First-principles data

compound, symmetry, case, theory, remark, surface energy [J m⁻²]
Cr2MoVN4, P-6m2, "(11-20) surface, 6.9 Å film", MACE-MPA-0 (machine-learned potential), -, 1.95
AuZn5, P21/m, "(001) surface, 11.3 Å thin film", HSEsol, doubtful: it includes the strain energy of another functional's geometry, 1.04
ZnHfN2, I-42d, "(110) surface, 8.3 Å film", HSE06, -, 1.75
PbSnS2, C2/m, "(010) surface, 8.2 Å thin film", r²SCAN, -, 0.09
NbMoN, P4/nmm, "(101) surface, 11.4 Å thin film", r²SCAN, -, 3.35
LiSnBr3, P21/m, "(010) surface, 6.5 Å thin film", HISS, doubtful: it includes the strain energy of another functional's geometry, 0.15
TaNb2Mo3, Cmmm, "(010) surface, 4.6 Å thin film", PET-OMat-S (machine-learned potential), -, 2.39
BaAg2SnS2Se2, C2, "(100) surface, 12.3 Å thin film", r²SCAN, -, 0.30
BaZrPd2Sb2, P-3m1, "(10-10) surface, 11.8 Å thin film", r²SCAN, -, 0.98
YScSi, I4/mmm, "(100) surface, 8.3 Å thin film", r2SCAN+D3(BJ), -, 1.59
Cd2ZnSe3, Cmc21, "(110) surface, 4.1 Å thin film", MACE-MPA-0 (machine-learned potential), -, 0.20
BaMgCu2, P63/mmc, "(10-10) surface, 7.8 Å thin film", HSE06, doubtful: it includes the strain energy of another functional's geometry, 0.83
V2Pd, P4/nmm, "(100) surface, 7.4 Å thin film", r2SCAN+D3(BJ), doubtful: it includes the strain energy of another functional's geometry, 2.78
Y2SnTe4, C2/m, "(001) surface, 6.8 Å thin film", HSE06, doubtful: it includes the strain energy of another functional's geometry, 0.97
CuZn2P2O8, P-1, "(001) surface, 12.3 Å thin film", SevenNet-0 (machine-learned potential), -, 0.22
HfTa4Si3, I4/mcm, "(101) surface, 4.5 Å film", HISS, doubtful: it includes the strain energy of another functional's geometry, 2.18
SrPtH4, Immm, "(001) surface, 3.5 Å thin film", r²SCAN, -, 0.32
Ca2HfIr3, P63/mmc, "(10-10) surface, 9.8 Å thin film", PET-OMat-S (machine-learned potential), -, 1.21
CuAl8, I4/mmm, "(110) surface, 11.9 Å thin film", LDA, doubtful: it includes the strain energy of another functional's geometry, 1.11
RhCoP, P4/nmm, "(100) surface, 19.2 Å film", SevenNet-l3i5 (machine-learned potential), -, 1.76
SrNbIr, P4/nmm, "(100) surface, 4.5 Å thin film", r²SCAN, -, 1.26
Sc4Ni2ZnGa, R-3m, "(10-10) surface, 3.9 Å film", HSE06, doubtful: it includes the strain energy of another functional's geometry, 1.45
NaCuBrI, P3m1, "(11-20) surface, 10.8 Å thin film", AM05, -, 0.10
Mn4FePtNi4, P4/m, "(110) surface, 4.7 Å film", PBEsol+SOC, -, 2.24
ordered Hf0.5Ti0.5Ni, P21/m, "(010) surface, 4.0 Å thin film", r²SCAN, -, 2.19
Pd3Ni3Ge2Si, P-62m, "(10-10) surface, 21.5 Å thin film", r²SCAN, -, 1.57
Mg8Ag2In, Imm2, "(010) surface, 7.1 Å thin film", r2SCAN+D3(BJ), -, 0.97
Mg2YPd4Al, R-3m, "(10-10) surface, 6.5 Å film", HSE06, doubtful: it includes the strain energy of another functional's geometry, 1.25
MgZn4S3Te2, R3m, "(11-20) surface, 6.0 Å film", PET-OMAD-S (machine-learned potential), -, 0.28
LiBeAs, P63mc, "(11-20) surface, 3.8 Å thin film", r2SCAN+D4, doubtful: it includes the strain energy of another functional's geometry, 0.84
TiPdNiAl, F-43m, "(110) surface, 8.5 Å thin film", vdW-DF-cx, doubtful: it includes the strain energy of another functional's geometry, 2.07
La2YSc, R3m, "(11-20) surface, 5.3 Å thin film", PBEsol, -, 1.04